L12 AlTi3 by RPA@r2SCAN → E_f -0.24 eV atom⁻¹ [experimental value: AlTi3 (P63/mmc): formation enthalpy -23.5 kcal/mol (298 K)]
tetragonal CdRb2F2Cl2 (#139) by r²SCAN → E_f -2.38 eV atom⁻¹
Pt3S4Se2 (C2/m) by r2SCAN+D3(BJ) → E_f -0.49 eV atom⁻¹
Cs2Se (Fm-3m) by PBEsol → E_f -1.10 eV atom⁻¹
tetragonal InPt2Mg (#123) by r²SCAN → E_f -0.75 eV atom⁻¹
tetragonal Fe2YSiP (#107) by r²SCAN → E_f -0.74 eV atom⁻¹
monoclinic Au2ScLaO6 (#10) by r²SCAN → E_f -1.85 eV atom⁻¹
hexagonal GaPtV (#189) by LAK (remark: doubtful: it includes the strain energy of another functional's geometry) → E_f -0.49 eV atom⁻¹
orthorhombic Sb2Te3 (#43) by HSE06 → E_f -0.04 eV atom⁻¹ [experimental value: Sb2Te3 (rhombohedral, R-3m): formation enthalpy -56.5 kJ/mol (298 K)]
chalcopyrite MgSiAs2 (#122) by r²SCAN → E_f -0.43 eV atom⁻¹
orthorhombic Ni3Pd2CrP3 (#38) by PBEsol → E_f -0.57 eV atom⁻¹
monoclinic ZrTe2S6 (#12) by HSE06+D3(BJ) → E_f -0.60 eV atom⁻¹